Computed values

compound	space group	case	theory	result
AuAgTi	I4mm	in the TiPtAu lattice	PBEsol	magnetic moment 0.12 μB per atom
Ga3BP4	Amm2	-	PBEsol	lowest optical phonon frequency at Γ (imaginary shown as negative) 75.43 1/cm